First-principles data

tetragonal ZnMg<sub>3</sub>Se<sub>4</sub> in I-42m was studied in PBEsol, where its E<sub>form</sub> equals -1.07 eV atom⁻¹. Ge substituting for Ga in Ag2Ga2SSe3 in C2 (1 in 8) was studied in optB88-vdW, where its calculated largest spacing between adjacent energy levels near the Fermi level equals 0.233 eV and its calculated energy of the lowest unoccupied state relative to the highest occupied state equals 0.000 eV. Within r2SCAN, orthorhombic PrAsTe in Pnma is found to have an E<sub>form</sub> of -1.53 eV atom⁻¹. tetragonal Li<sub>2</sub>O (001) in P4<sub>2</sub>/mnm (4.6 Å thick film) was studied in r2SCAN, where its ionisation energy equals 4.83 eV.